With r2SCAN, we obtain for Sn substituting for Sb in Mo5Sb4 (space group I4/m) (1 in 12) a density of states within about 0.4 eV of the Fermi energy of 0.558 states/eV per atom.
With N12-SX, we obtain for the (100) face of tetragonal sodium beryllium phosphide (NaBeP) (space group P4/nmm) (film 11.2 angstroms in thickness) an ionization energy of 3.85 eV.